DFT results

Task: estimate the DFT-PBEsol result for tetragonal strontium selenide (SrSe2) (space group I4/mcm) (same cell size and shape as SrS2).
Answer: Voigt–Reuss–Hill shear modulus 36.46 GPa, Hill-averaged Young's modulus 95.90 GPa, elastic stiffness coefficient c11 125.7 GPa, elastic stiffness coefficient c12 87.19 GPa and elastic stiffness coefficient c13 61.21 GPa

Task: estimate the DFT-PBEsol result for antiperovskite rubidium auride oxide (space group Pm-3m).
Answer: Voigt–Reuss–Hill shear modulus 10.33 GPa, Hill-averaged Young's modulus 26.12 GPa, elastic stiffness coefficient c11 40.79 GPa, elastic stiffness coefficient c12 7.29 GPa, elastic stiffness coefficient c44 7.40 GPa and VRH Poisson's ratio 0.264